* Cr₂CuSe₄(100) surface in Fd3̄m, #227, slab: large: learned potential, on a structure that it relaxed and DFT didn't E_ads(Cl) from an ML potential on its own relaxed geometry without DFT relaxation 0.03 eV